First-principles data

At the r²SCAN level, vanadium on the Ni site in FePt2Ni (No. 123) (site fraction 1/8) (remark: doubtful) shows a substitution energy of -1.0 eV. According to TM, P on the N site (P_N) (site 2 of 2) in β-Ta2N (site fraction 1/9) (remark: doubtful: it includes the strain energy of another functional's geometry) has a substitution energy of 3.0 eV. At the HSE level, Cu2I3(010) surface (No. 9) (thickness t = 12.3 Å) (remark: doubtful: it includes the strain energy of another functional's geometry) shows a surface energy of 0.1 J/m2. According to PET-MAD-S 1.6 (machine-learned potential), Rb2In2PoTe (No. 2) has a shear modulus (Hill average) of 11.97 GPa, a Young's modulus (Hill average) of 29.90 GPa, a highest zone-centre vibration of the computed cell of 164.3 cm⁻¹, an energy of mixing from RbInPo and RbInTe in the Cmcm structure of -2.253 meV/atom, a Poisson's ratio (Hill average) of 0.249 and a longitudinal speed of sound in a polycrystal of 2.666 km/s.